Calculations on orthorhombic Fe₄GaPb (Amm2, no. 38) with r2SCAN yield a magnetic moment of 1.71 μB/atom.
With r²SCAN+rVV10, we obtain for monoclinic Li₈PbHg₄Sn₃Te₁₆ (Pm, no. 6) a magnetic moment of 0.00 μB/atom.
Calculations on cubic Cs₈PdI₆ (Fm3̄m, no. 225) with r²SCAN+rVV10 yield a magnetic moment of 0.00 μB/atom.
Calculations on orthorhombic NbSCl (Pmmn, no. 59) with vdW-DF3-opt2 yield a magnetic moment of 0.00 μB/atom.
With vdW-DF-cx, we obtain for hexagonal Nb₃WSe₈ (P6₃/mmc, no. 194) a magnetic moment of 0.00 μB/atom.
Calculations on cubic BaPdSi (P2₁3, no. 198) with PBEsol yield a magnetic moment of 0.00 μB/atom.
With r2SCAN, we obtain for orthorhombic Ho₂CoGe₆ (Cmce, no. 64) (remark: 4f moments left out) a magnetic moment of 0.00 μB/atom.
Calculations on monoclinic Tl₃In₃Al₂S₈ (Cc, no. 9) with r²SCAN+rVV10 yield a magnetic moment of 0.00 μB/atom.
With r2SCAN, we obtain for tetragonal ordered LiHf₀.₅Zr₀.₅CoSi (P4̄m2, no. 115) a magnetic moment of 0.00 μB/atom.
Calculations on Y4In2Se7 (C2/m) with r²SCAN+rVV10 yield a magnetic moment of 0.00 μB/atom.
Calculations on RbInTeSe (R3m) with r²SCAN+rVV10 yield a magnetic moment of 0.00 μB/atom.
Calculations on trigonal Pb₂Bi₂Te₅ (P3̄m1, no. 164) with r²SCAN+rVV10 yield a magnetic moment of 0.00 μB/atom.
With r²SCAN+rVV10, we obtain for trigonal CsY₁₄Zr₇Ni₁₄Si₁₄Cl₁₄ (P3̄, no. 147) a magnetic moment of 0.00 μB/atom.
With r2SCAN, we obtain for tetragonal HfMnPb (P4/nmm, no. 129) a magnetic moment of 0.00 μB/atom.
With r²SCAN+rVV10, we obtain for tetragonal ordered Na₀.₅Li₀.₅GaGeSe₄ (P4̄, no. 81) a magnetic moment of 0.00 μB/atom.
With r2SCAN, we obtain for LiTlZr2S4 (R-3m) a magnetic moment of 0.00 μB/atom.